- YAu2Mg2 in #139, lattice fixed to that of YAu2Al2: DFT-LDA density of states within about 0.2 eV of the Fermi level 0.527 states/eV per atom
- MgIn2Se4 in #97: r2SCAN+D3(BJ) lowest optical phonon at the zone centre (negative if imaginary) -153.3 cm⁻¹
- KBaSb in #216: GGA-PBEsol static dielectric constant 9.7
- Y2Zn3Al in #8: HISS volume 20.4 Å³/atom